Formula, Symmetry, Functional, Theoretical electronic band gap [eV]
Re2TlKO8, Pmn21, hybrid DFT (HSE06), 5.0